DFT results

Task: estimate the PBEsol on r²SCAN geometries result for Zr dissolved in dititanium nitride (#136) (rich limits set by the pure elements or spontaneous vacancies, ignoring other compounds) (remark: the same calculation in r2SCAN missed its lab check).
Answer: equilibrium activation energy of diffusion by Ti vacancies, from its most stable site (Ti-rich) 6.30 eV and equilibrium activation energy of diffusion by Ti vacancies, from its most stable site (N-rich) 4.10 eV